First-principles data

Within LDA, an uncharged 180° domain wall in a CuInP2S6-type monolayer of CuInP2Se6 (started between two rows of mobile ions, two walls per 2 cells) (remark: not checked against measurements; the wall may be at a saddle, and functionals differ widely) is found to have a wall energy (negative if stripes are preferred) of 3.56 meV/Å and a peak polar displacement between the walls as a share of the uniform layer's of 0.98.
Within r2SCAN+rVV10, an uncharged 180° domain wall in an SnS-type monolayer of SnSe (at -2% strain along the armchair axis with the other axis held, started between two rows, two walls per 10 cells) (remark: not checked against measurements; the wall may be at a saddle, and functionals differ widely) is found to have a wall energy (negative if stripes are preferred) of 31.73 meV/Å, a wall width (from the steepest gradient between rows) of 9.5 Å and a peak polar displacement between the walls as a share of the uniform layer's of 0.94.